Calculated properties

| crystal | symmetry | case | functional | remark | surface energy [J/m2] |
|---|---|---|---|---|---|
| ScNiAl | P-62m | (10-10) surface, 11.8 Å film | MACE-MPA-0 (machine-learned potential) | - | 1.6 |
| Ge$_{2}$NbSc$_{2}$Ta | P$\bar{4}$m2 | (0 0 1) slab, 7.4 Å thin film | HSEsol | doubtful: it includes the strain energy of another functional's geometry | 1.2 |